Calculated properties

NbPd$_{2}$ in Immm by EV93 -> average DOS within approximately ±0.4 eV of the Fermi level 0.625 states/eV per atom
Au$_{2}$Cu(001) surface in I4/mmm, 5.7 Å film by r²SCAN -> theoretical E$_{gap}$ 0.0 eV
Ba$_{4}$As in R-3m by r2SCAN+SOC -> average DOS within approximately ±0.4 eV of the Fermi level 1.031 states/eV per atom
SrZnSi(11-20) surface in P6$_{3}$/mmc, 6.4 Å film by r²SCAN -> nearest-neighbor distance averaged over all atoms 2.637 Å, film thickness measured between the outermost atomic centers 4.518 Å, closest atom–atom distance 2.338 Å
Sn2Te5 in C2/m, (010) surface, 8.6 Å film by PET-MAD-S 1.6 (machine-learned potential) -> specific surface energy 0.3 J/m²
Ti5Ge3 in P63/mcm, Pb substituting for Ge, 1 in 12 by HSE -> average DOS within approximately ±0.4 eV of the Fermi level 0.445 states/eV per atom
Ti$_{2}$InN in P6$_{3}$/mmc, Zr substitutional on Ti, 1 in 16 by r²SCAN -> substitution energy E$_{sub}$ 0.3 eV
Cr2Rh3 in I4/mmm, (001) surface, 9.1 Å film by PET-OMat-S (machine-learned potential) -> specific surface energy 2.1 J/m²
IrCuZnGa in I-4m2 by r²SCAN -> lattice constant a 3.821 Å, cell parameter along the c axis 7.278 Å, volumetric mass density 12.21 g/cm3, nearest-neighbor distance averaged over all atoms 2.638 Å, closest atom–atom distance 2.638 Å
Au$_{2}$SnBi(11-20) surface in P-6m2, 6.7 Å film by HISS -> WF 4.6 eV
Ti$_{2}$MnCo$_{6}$As$_{6}$ in R-3 by BEEF-vdW -> average DOS within approximately ±0.4 eV of the Fermi level 0.734 states/eV per atom, electron spin polarization in an energy window around E$_{F}$ -2.15 %, highest spin moment of any atom 3.840 μ_B
RuTlF$_{6}$(11-20) surface in R-3m, 7.7 Å film by HSE -> theoretical E$_{gap}$ 2.7 eV
GeS$_{2}$ in I-42d, I substitutional on S, 1 in 20 by r²SCAN -> theoretical largest energy gap near the Fermi level 1.239 eV, theoretical energy separation between the highest filled and lowest empty states 0.727 eV; vs experiment: undoped GeS2 (phase not stated): band gap 3.4 eV
Al$_{5}$NAs$_{3}$Sb in Cm, Te substitutional on As (site 1 of 3), 1 in 18 by vdW-DF-cx (remark: doubtful: it includes the strain energy of another functional's geometry) -> substitution energy E$_{sub}$ 0.6 eV
Sc5NO5 in C2/m, (100) surface, 14.0 Å film by SevenNet-0 (machine-learned potential) -> specific surface energy 1.7 J/m²
In4Ga3AlN8 in Cmm2, As substituting for N (next to 3 Ga and 1 In), 1 in 16 by MS-B86bl (remark: doubtful: it includes the strain energy of another functional's geometry) -> substitution energy E$_{sub}$ 1.6 eV